Computed values

Crystal & Symmetry & System & Method & Remark & Result \\
\hline
La$_{2}$Ba$_{2}$Se$_{5}$ & #64 & temperature: 300 K & r2SCAN+rVV10 & - & median mean free path of heat-carrying phonons 16 nm; median phonon group velocity (heat-carrying modes) 2.0 km/s; τ$_{median}$ of heat-conducting phonons 7.3 ps \\
Ti3V2O9 & C2/c & at 300 K & r2SCAN+U & - & κ$_{ph}$ 6.5 W m-1 K-1; isotopically pure lattice thermal conductivity 6.5 W m-1 K-1; lattice thermal conductivity κ$_{L}$ for 100 nm grains 4.6 W m-1 K-1; lattice thermal diffusivity 2.2 mm²/s; C$_{V}$/V 2.98 MJ/(m³ K); heat-capacity-weighted anharmonic phonon linewidth as a percentage of frequency 2.4 \\
Heusler Cu2TiIn & Fm-3m & - & r2SCAN & - & ħΩ_p 4.5 eV; root mean square electron velocity on the Fermi surface 0.50 ×10⁶ m/s; density of states at the Fermi level for both spins 0.46 per eV per atom; Eliashberg coupling constant λ 0.28; λ$_{tr}$ 0.32; λ$_{tr}$-weighted median phonon energy 14 meV \\
Cu$_{2}$BaO$_{3}$ & #65 & temperature: 300 K & r2SCAN & - & κ$_{lat}$ (a axis) 8.9 W m-1 K-1; κ$_{lat}$ (b axis) 7.4 W m-1 K-1; κ$_{L}$,c 3.5 W m-1 K-1 \\
CoLaGe & #129 & - & r2SCAN & - & average on-site IFC (La) 101 N/m; average on-site IFC (Co) 101 N/m; average on-site IFC (Ge) 121 N/m \\
YInSe2 & R3m & - & r2SCAN and r2SCAN+rVV10 & - & maximum Pockels coefficient r$_{max}$ 9.12 pm/V; maximum n³r 220 pm/V; max. EO figure of merit n³r/ε$_{r}$ (ε$_{r}$ parallel to the field) 9.10 pm/V \\
Ba3BN3 & P4/mmm & holes & r2SCAN with spin–orbit coupling & The undoped crystal's own electrons and holes change the coefficient by 10 μV/K or more up to 10¹⁸ per cm³ at 600 K and up to 10¹⁹ at 900 K, and the second set's often at heavier doping and lower temperature too. Those values hang on the gap, and on giving electrons and holes the same relaxation time. r2SCAN usually makes a gap too narrow. HSE06 gives these bands a gap of 1.31 eV & (PF/τ)_max (300 K, abs(S) ≥ 100 μV/K) 16 ×10¹⁰ W/(m K² s) \\
WBaO$_{4}$-II & - & conduction-band electrons & r2SCAN with spin–orbit coupling & The electrons are so heavy that they may hop rather than move in bands, which the calculation assumes & Seebeck coefficient S at T = 600 K and doping concentration 1e+18 cm⁻³ -734 μV/K; Seebeck coefficient S at T = 600 K and doping concentration 1e+19 cm⁻³ -535 μV/K; Seebeck coefficient S at T = 600 K and doping concentration 1e+20 cm⁻³ -336 μV/K; Seebeck coefficient S at T = 600 K and doping concentration 1e+21 cm⁻³ -133 μV/K \\